First-principles data

compound, space group, functional, result
Sr4Ti3O10, "I4/mmm, No. 139", BSE on r2SCAN, linear dichroism of the O K edge 1.24 Mb; depth of the O K edge's first peak under the conduction band by the Bethe-Salpeter equation 0.3 eV
orthorhombic CaSnO3, -, r2SCAN, lattice thermal conductivity in its best direction at 300 K by the Boltzmann equation in r2SCAN 7.06 W/(m K)
Ba2OTe, "P4/nmm, No. 129", "Pollmann-Büttner model on r2SCAN+rVV10, with the ions' screening", binding energy of the direct exciton with the ions' screening 0.0487 eV; radius of the direct exciton with the ions' screening 12.6 Å
La2PtSi2, "C2/m, No. 12", r2SCAN, shear modulus 41 GPa; Young's modulus 104 GPa
La3ScSe6, "R-3, No. 148", r2SCAN+rVV10, shear modulus 15 GPa; Young's modulus 41 GPa
CaV3O8, "C2/m, No. 12", r2SCANh, calculated least direct gap 1.85 eV; density 3.36 g/cm³; energy above competing phases 17 meV/atom
Ni2In-type Co2Ge, -, r2SCAN+rVV10, largest atomic moment 1.55 μB; magnetisation 0.00 T; size of the spin polarisation at Fermi level 0.00 %; lead of parallel spins over the best other order -39 meV per magnetic atom
Zr8O3N(11-1) surface, "P2/m, No. 10", r2SCAN, work function 3.30 eV
Zn2Si2BiAs3, "C2, No. 5", Boltzmann equation in r2SCAN, "share of the lattice thermal conductivity that is tunnelling between modes at 300 K by the Boltzmann equation in r2SCAN 0.60 %; ratio of the best direction's lattice thermal conductivity to the worst's at 300 K by the Boltzmann equation in r2SCAN 1.21; lattice thermal conductivity in its worst direction at 300 K by the Boltzmann equation in r2SCAN 9.44 W/(m K); mean width of the phonons, as a share of their frequency, at 300 K by the Boltzmann equation in r2SCAN 0.68 %; mean lattice thermal conductivity at 300 K by the Boltzmann equation in r2SCAN 10.16 W/(m K)"
Cu2MgSiSe3S, Cm, strained cells' stresses (r2SCAN), "longitudinal modulus, as AMSET was given it 107 GPa"
Ca3AsN, Pnma, "strained cells' levels (r2SCAN, without spin-orbit coupling)", holes' deformation potential 2.1 eV
SrZnSi, P63/mmc, r2SCAN, volume 23.8 Å³/atom